Simulation summary

Hf$_2$SnC MAX phase by DFT-PBEsol => lowest optical phonon at the zone centre (negative if imaginary) 53.35 cm⁻¹
TiNbC$_2$ [Pmm2] by MS-PBEl => density of states within about 0.2 eV of the Fermi level 0.775 states/eV per atom, mean Fermi velocity 2.784 10⁵ m/s
Mg3HgSe4 [P-43m] by DFT-PBEsol => hole mass (harmonic mean over directions) 0.351 m_e, shear modulus (Hill average) 14.64 GPa, Young's modulus (Hill average) 39.90 GPa, highest zone-centre vibration of the computed cell 294.1 cm⁻¹, energy of mixing from MgSe and HgSe in the F-43m structure 7.371 meV/atom, Poisson's ratio (Hill average) 0.363
BaScSiF [P4/nmm] by DFT-r2SCAN => volume 25.2 Å³/atom